DFT results

Compound  Case  Method  Remark  Total energy minus that of the polar form [meV per 4-atom cell]
1L SnGeSSe (SnS-type, top Ge/Se, bottom Sn/S)  in a form that is relaxed from a start with the two planes slid opposite ways, and the metals close together between the chalcogens, on the polar form's lattice  r²SCAN  not checked against measurements  71.96
single-layer SnTe with the SnS-type structure  at +4% strain along the zigzag axis with the other axis held, in a form that is relaxed from a start with the two planes slid opposite ways, and the metals close together between the chalcogens, on the polar form's lattice  r²SCAN  not checked against measurements  206.55
Janus monolayer Pb2SeTe of SnS type with Pb–Se in the top sublayer and Pb–Te in the bottom sublayer  polar displacement along the zigzag axis, polar-form lattice  r²SCAN  not checked against measurements  10.32
1L PbGeSSe (SnS-type, top Ge/Se, bottom Pb/S)  polar displacement along the zigzag axis, polar-form lattice  LDA  not checked against measurements  13.88
Janus monolayer Ge2SSe of SnS type with Ge–S in the top sublayer and Ge–Se in the bottom sublayer  polar displacement along the zigzag axis, polar-form lattice  LDA  not checked against measurements  51.52
an SnS-type monolayer of SnSe  in a form that is relaxed from a start with the two planes slid opposite ways, and the metals close together between the chalcogens, on the polar form's lattice  r2SCAN+rVV10  not checked against measurements  221.90
single-layer GeSe with the SnS-type structure  at -2% strain along the armchair axis with the other axis held, in a form that is relaxed from a start with the two planes slid opposite ways, and the metals close together between the chalcogens, on the polar form's lattice  LDA  not checked against measurements; the gap closes, so it's sensitive to the k-mesh  179.92
single layer SnSiS2 of SnS type (upper: Si and S, lower: Sn and S)  without the polar distortion, at its own equilibrium lattice  LDA  not checked against measurements; the gap closes away from the polar form, so it's sensitive to the k-mesh  140.76